DFT results

* Sr2Pt4AlGe3 (space group P-4m2), neutral Pt vacancy (site 1 of 3), 30-atom cell: HSE12s electronic density of states near the Fermi level (within about 0.4 eV) 0.417 states/eV per atom
* Sn4NiIr (space group P4/mmm): r2SCAN+rVV10 electronic density of states near the Fermi level (within about 0.2 eV) 0.280 states/eV per atom
* SnGa2Te (space group I-42d), (110) surface plane, 8.7 Å film: r2SCAN meta-GGA E_surf 0.50 J/m^2
* Ni6Ir2Mn (space group P-1), (001) surface plane, 21.6 Å film: DFT (PBEsol) (remark: not the ground state) electronic density of states near the Fermi level (within about 0.2 eV) 1.634 states/eV per atom, spin polarization near E_F 3.05 %, maximum spin magnetic moment on a single atom 2.598 Bohr magnetons
* Zr6N2O (space group Pnnm), point defect Va_N×, 36-atom cell: r2SCAN+D3(BJ)-ATM electronic density of states near the Fermi level (within about 0.4 eV) 0.636 states/eV per atom
* WNbO4 (space group I41md), (110) surface plane, 4.9 Å film: r2SCAN meta-GGA E_surf 1.49 J/m^2
* L12 SnPt3: vdW-DF2 electronic density of states near the Fermi level (within about 0.2 eV) 0.301 states/eV per atom, ⟨v_F⟩ 3.048 10⁵ m/s
* Zn5CuAg4 (space group P4/mmm), (110) surface plane, 6.3 Å film: r2SCAN meta-GGA WF 4.51 eV
* Ti7HfC4N4 (space group R3m), point defect Fe_Ti (site 4 of 7), 4.76% Fe: r2SCAN meta-GGA unit-cell parameter a 3.061 Å, length of lattice vector c 59.80 Å, average distance from the dopant site to its 6 nearest neighbors 2.194 Å, ΔV_atom/V_atom 0.072 %
* PdYGe2 (space group P21/m), point defect Zr_Y, 1 in 8: DFT (PBEsol) electronic density of states near the Fermi level (within about 0.4 eV) 0.350 states/eV per atom
* RhTlCs2Cl6 (space group Fm-3m), point defect Te_Cl, 1 in 24: TASK cell spin magnetic moment 1 Bohr magnetons, maximum spin magnetic moment on a single atom 0.453 Bohr magnetons
* Hf2WIrO8 (space group Cmm2), (100) surface, 10.2 Å film: r2SCAN meta-GGA WF 5.27 eV
* Na2ThP2 (space group P-3m1), Si substituting for P, 1 in 18: DFT (PBEsol) cell spin magnetic moment 1 Bohr magnetons, maximum spin magnetic moment on a single atom 0.319 Bohr magnetons
* AlIn2Sb3 (space group P1): MS-PBEl electronic density of states near the Fermi level (within about 0.4 eV) 0.384 states/eV per atom
* Al5CoTa (space group P4/mmm), point defect Cu_Co, 1 in 4: DFT (PBEsol) electronic density of states near the Fermi level (within about 0.4 eV) 0.486 states/eV per atom
* Ga6MoNbZr8 (space group I-42m): MACE-MPA-0 (machine-learned potential) S-wave velocity of the polycrystalline material 2.802 km s⁻¹, Debye temperature from elastic wave velocities 348.1 K
* Zn2Pt2La (space group P4/mmm), point defect Zn_i×, 30-atom cell: rev-vdW-DF2 electronic density of states near the Fermi level (within about 0.4 eV) 0.468 states/eV per atom
* Hf2Co6B (space group Fm-3m), (111) surface, 4.3 Å film: PBEsol+SOC electronic density of states near the Fermi level (within about 0.2 eV) 1.225 states/eV per atom, maximum spin magnetic moment on a single atom 0.896 Bohr magnetons, highest atom-resolved orbital moment m_L in absolute value 0.032 Bohr magnetons
* Sc6GeSe2S3 (space group C2/m), point defect Va_Se×, 36-atom cell, from the pure elements: r2SCAN meta-GGA formation enthalpy 4.04 eV
* Ti2CrCN2 (space group I4mm), neutral N vacancy (next to 1 Cr and 5 Ti), 30-atom cell: PBEsol+DMFT (remark: not the ground state) maximum dynamically screened moment of a d shell in the paramagnetic state 2.544 Bohr magnetons, largest instantaneous d-shell magnetic moment 2.943 Bohr magnetons
* Au2Sr4N (space group I4/mmm), (100) surface plane, 5.1 Å film: rev-vdW-DF2 (remark: doubtful: it includes the strain energy of another functional's geometry) E_surf 0.54 J/m^2
* D019 InNi3, point defect Ag_Ni, 5.56% Ag: DFT (PBEsol) (remark: doubtful) spin polarization near E_F -11.84 %, cell spin magnetic moment 1.724 Bohr magnetons
* Ti2Co3Al3 (space group P4mm), Pb substituting for Al (12-fold site), 1 in 12: HSE06 hybrid DFT substitution energy E_sub 1.77 eV
* Mg4Pb4TeS3Se4 (space group P1): HSE06 hybrid DFT directionally averaged hole effective mass (harmonic mean) 0.340 m₀, MgPbSSe–MgPbTeSe mixing energy (C2/m endmembers as reference) 8.909 meV/atom
* LuNaSe2 (space group R-3m): PET-OMAD-S (machine-learned potential) formation energy -1.52 eV per atom
* Ga4NPAs2 (space group I-42m), (100) surface plane, 10.6 Å film: HISS calculated bandgap 0.96 eV
* Ni3Pt4CoSi4 (space group Pm), point defect Va_Pt× (12-fold site), 24-atom cell, from the pure elements: OFR2 (remark: doubtful: it includes the strain energy of another functional's geometry) formation enthalpy 1.24 eV
* Bi5InCa2 (space group I4/mmm), point defect Ca_In×, 32-atom cell, from the pure elements: SevenNet-0 (machine-learned potential) formation enthalpy -1.34 eV
* AgCa2Si3 (space group Fmmm), point defect Sn_Si (site 2 of 2), 1 in 12: r2SCAN+SOC (remark: doubtful: it includes the strain energy of another functional's geometry) substitution energy E_sub 0.49 eV
* Ni4B4ClF19 (space group C2): r2SCAN meta-GGA (remark: not the ground state) unit-cell parameter a 12.66 Å, b lattice parameter 7.237 Å, length of lattice vector c 7.426 Å
* ScBr3, Te substituting for Br in a sheet, 1 in 24: sX-LDA calculated widest DOS gap near the Fermi level E_F 1.573 eV, calculated energy of the lowest unoccupied state relative to the highest occupied state 1.408 eV, cell spin magnetic moment 1 Bohr magnetons, maximum spin magnetic moment on a single atom 0.675 Bohr magnetons
* IrPTe (space group Pmn21), (100) surface plane, 9.6 Å film: r2SCAN meta-GGA E_surf 1.39 J/m^2